Simulation summary

Formula, Space group, System, Functional, Remark, Result
"Ru(EtCp)2 adsorbed on bare θ-TaN(0001), ending in Ta", -, "coverage 1.12 per nm², intact", r2SCAN+rVV10, "the program warned about an electronic state; partly dissociated, with a bond stretched by over 18%; the surface is metastable, as it has a lower form", surface preparation energy (distortion to the adsorption geometry) 0.24 eV; E(adsorbate in adsorbed geometry) − E(relaxed free adsorbate) 10.16 eV; adsorbate-surface interaction energy relative to the deformed fragments -16.33 eV
(V_S + N) near the interface of monolayer MoS2 with an overlying amorphous Al2O3 film, -, "1.5 Å inside the MoS2 monolayer, measured from interface 1", HSE06+D3(BJ), one site in one model, "integrated spin density in charge state +1 0.00 μB; shortest bond length of the N atom, to Mo, charge state +1 1.962 angstrom; q_IAO(N), charge state +1 -0.57 e"
the reaction chd* → cyclo[CH2CHCHCHCHCH]* + H* on Ir(111) precovered with 1.9 (EtCp) per nm², -, "1.61 nm² cell, chd: 1,3-cyclohexadiene", harmonic transition-state theory on RPBE//rev-vdW-DF2, "any barrier to entering the layer is left out; may be too fast, as any rise to the separated fragments isn't counted", "log10 of the reactive sticking coefficient at 300 °C, neglecting site blocking by the layer -7.8"
reaction SiHCl3* → SiHCl2* + Cl* on Ni/Si-terminated NiSi(111) with 1.9 dmap (1-dimethylamino-2-propoxide) per nm² preadsorbed, -, "1.54 nm² cell, dmap: 1-dimethylamino-2-propoxide", rev-vdW-DF2, not checked against measurements; the layer has a lower arrangement that the search missed, ΔrE for separately adsorbed species -1.55 eV
amorphous InZnO_x (In/Zn = 1/1), -, "O atom (neighbours Zn at 1.90 Å (which has 4 O), Zn at 1.92 Å (3 O), In at 2.22 Å (5 O), Zn at 2.27 Å (5 O); 3.02 Å from the defect) at interstitial H (charge -1; as H on metal; nearest metals Zn at 1.6 Å, Zn at 1.6 Å, In at 2.9 Å, In at 2.9 Å and In at 3.2 Å)", LAK on r2SCAN geometries, such values missed their lab check; a learned potential made the glass; usually not the lowest form at this charge; includes a lasting rearrangement of the glass, ¹⁷O quadrupolar coupling constant C_Q 2.17 MHz; quadrupolar asymmetry parameter ηQ 0.63
a free-standing (011) film of 8 cation layers cut from polar orthorhombic (Pca21) ZrO2, -, "polar axis c, with 1 × (O²⁻ added on the positive face and O²⁻ taken off on the negative face) per 38 Å² cell", r2SCAN+rVV10, not checked against measurements; the bare film is only metastable; it may have no barrier to the lower form; only metastable, "IE shift vs. bare film (from bulk Ev, avg. of both faces) 0.32 eV"
a shorted capacitor of polar (Pca21) ZrO2 (001) between W(110) electrodes, -, "8 cation planes thick, bcc W strained to fit the film, abrupt single-domain model, polarization counted from cubic fluorite, with 1/2 O added and 1/2 H added for each outermost cation at its top interface, polarized away from the top interface", RPBE on r2SCAN+rVV10 geometries, not checked against measurements, out-of-plane electric field E_film (negative if opposed to the polarization P) 2.6 MV/cm
F on O's site in amorphous InGaZnO4, -, "at an O site originally bonded to Ga at 1.89 Å, Ga at 1.89 Å, In at 2.20 Å", HISS, a learned potential made the glass; not checked against measurements; one site in one model; includes a lasting rearrangement of the glass, "Fermi level, counted upwards from the conduction band minimum, at which the ion takes two electrons and parts into a neutral O vacancy and a distant ion (charge +1) 0.44 eV"
NO* → N* + O* on Si/Ti-terminated Ti5Si3(0001), -, -, rev-vdW-DF2, not checked against measurements; the program warned about an electronic state; an adsorbed atom has sunk below the surface, ΔrE for separately adsorbed species -6.46 eV
"GaN, layered hexagonal, buckling suppressed by constraint, cation-site dopants Mg (37.5%) and W (12.5%)", -, "no applied stress, one SQS realization with cell contents Ga24Mg18W6N48", DFT (PBEsol), not checked against measurements; an electronic state is unsure, total energy relative to the wurtzite structure 106.7 meV per formula unit
diamond cubic Si, Fd-3m, "In on Si's site next to S on Si's site, net spin 0 μB at charge +1 and 1 μB at charge 0", r2SCAN meta-GGA, such values missed their lab check, "Franck–Condon shift dFC in charge state +1, from the geometry of charge state 0 0.04 eV; Huang–Rhys factor for lattice relaxation after the charge-state change 0 → +1, evaluated in charge state +1 2.4; 1D effective phonon energy ħΩ, charge +1, +1/0 CCD 18 meV; Franck–Condon shift dFC in charge state 0, from the geometry of charge state +1 0.04 eV; Huang–Rhys factor for lattice relaxation after the charge-state change +1 → 0, evaluated in charge state 0 2.2; 1D effective phonon energy ħΩ, charge 0, +1/0 CCD 17 meV"
reaction Ni(tmeda)* → Ni(CH3N(CH3)CH2CHN(CH3)CH3)* + H* on Al-terminated NiAl(100), -, tmeda: tetramethylethylenediamine, rev-vdW-DF2, this method puts whole depositions too far uphill, ΔrE for separately adsorbed species -0.44 eV
the reaction Rh(acac)(cod)* → Rh(cyclo[CH2CH2CHCHCH2CHCHCH])(acac)* + H* on Rh(211) precovered with 11.2 B per nm², -, "1.78 nm² cell, acac: acetylacetonate, cod: 1,5-cyclooctadiene", RPBE//rev-vdW-DF2, "the surface itself rearranges; the barrier may be far too high, as the path may not begin at the reactant's lowest pose; the reactant is unbound in this method, so this means little", forward activation barrier from the adsorbed reactant 1.48 eV
polar orthorhombic (Pca21) Hf0.5Zr0.5O2 with Ba on 3.12% of the cation sites and compensating vacancies on 1.56% of the O sites, -, "(001) film at -2% biaxial strain, one quasi-random Zr16Hf15BaO63 cell, uniform polarization reversal with the polar and spacer layers swapping roles", DFT (PBEsol), not checked against measurements, "activation barrier for ferroelectric switching 72.4 meV per formula unit; energy offset of the reversed-polarization state from the starting state, without dopant migration 35.2 meV per formula unit; Ps along c (ΔP/2) 55.5 μC cm⁻²"
HfO2, Pca21, "F on O's site next to Y on Hf's site, charge +1, spin 1/2, on the O site with 3 Hf at a mean 2.10 Å, about C1 symmetry, nucleus: F with 2 Hf at 2.18 to 2.23 Å, 1 Y at 2.20 Å and 1 O at 2.40 Å, part of the defect, 3.16 Å from the atom with the most spin", DD-PBE0 on HSE06 geometries, the electron may be partly the host's own, ¹⁹F isotropic hfc constant -0.80 MHz; ¹⁹F dipolar hyperfine coupling T (A∥ = A_iso + 2T) 1.49 MHz; local spin population from Voronoi analysis -0.001 electrons
Mo3Si, Pm-3n, "V migration by the vacancy mechanism, on Mo's site, paired with a vacancy of Mo", optB86b-vdW on r2SCAN geometries, not checked against measurements; activation energies built on it missed their lab check, "migration barrier in all three dimensions 2.84 eV; highest transition-state energy among the impurity hops, referenced to the ground-state impurity–vacancy complex 2.84 eV"
gas-phase oxygen transfer Pt(acac)2 + N2O → PtO(acac)2 + N2, -, acac: acetylacetonate, ωB97X-D3(BJ), -, 298 K reaction entropy at 1 bar 7.5 J/(mol K); ZPE contribution to the enthalpy of reaction -9.2 kJ/mol
hydroxylated hexagonal La2O3(0001) (10.0 OH/nm²), -, "B atom (in B2H6; bonded to 4 H) of reacted B2H6 (rearranged), at a coverage of 0.83/nm²", HSE06 ΔSCF on r2SCAN+rVV10 geometries, "its lab check passed, but had no case like this; one of several forms of this termination; the surface is metastable, as it has a lower form; other products may be lower; a little less sure, as it converged slowly", "B 1s core-level binding energy (CLBE, from the surface's pre-adsorption vacuum level, aligned to one measured peak) 191.94 eV"
the gas-phase protolysis Ti(CH3)Cl3 + HI → Ti(CH3)Cl2I + HCl, -, -, ωB97X-D3(BJ), -, 298 K reaction entropy at 1 bar 6.4 J/(mol K); ZPE contribution to the enthalpy of reaction 1.9 kJ/mol
amorphous Hf2Si2O5N2, -, "reaction Hf-O + HBr → Hf-Br + H-O of one molecule with one Hf-O bond, at one 1.97 Å bond picked as typical, with the attacked Hf bonded to 4 O and 2 N, and the leaving O to 2 Hf at an angle of 132° to the bond, before the molecule comes", r2SCAN+rVV10, a learned potential made the glass, Bader effective charge of the Hf being attacked 2.56 e; partial charge (Bader) on the leaving O -1.23 e
a-InGaZnO (In:Ga:Zn = 2:1:1), -, "Ga atom (bonded to 5 O; 3.94 Å from the defect) at an O vacancy (charge 0; the missing O was bonded to 2 In, 1 Ga and 1 Zn; nearest metals Ga at 2.2 Å, Zn at 2.2 Å, In at 2.3 Å, In at 2.6 Å and In at 3.0 Å)", LAK on r2SCAN geometries, such values missed their lab check; a learned potential made the glass; includes a lasting rearrangement of the glass, ⁷¹Ga quadrupole coupling constant (C_Q) 9.7 MHz
Re, P63/mmc, "in tension along [2-1-10], other stresses relaxed", RPBE, "the same calculation in r2SCAN missed its lab check; in r2SCAN the structure is unstable, or nearly so, even before it's strained; the structure may change to another form before the highest stress; earlier instabilities weren't tested", "ideal tensile strength (ITS, first local maximum in true stress) 20.8 GPa"
"bare WC(0001), ending in W", -, "ordered monolayer of the amine C12H27N (R-NH2 → RNH2*, R = dodecyl)", rev-vdW-DF2, this kind of calculation missed its lab check, "packing density with the lowest energy per molecule among 3.9, 4.55 and 5.47 3.90 molecules/nm²"
a-InGaZnO (In:Ga:Zn = 2:1:3), -, "In atom (bonded to 6 O; 3.95 Å from the defect) at interstitial H (charge -1; as a hydroxyl; nearest metals Zn at 2.6 Å, Zn at 2.6 Å, In at 2.6 Å, In at 2.8 Å and In at 2.8 Å)", HSE06 on r2SCAN geometries, "such values missed their lab check, which had only other elements; a learned potential made the glass; it may ionize in a larger cell; metals trap two of the electrons, and in HSE06 such forms are almost never as stable as charge +1; includes a lasting rearrangement of the glass", indium-115 quadrupolar coupling C_Q 201 MHz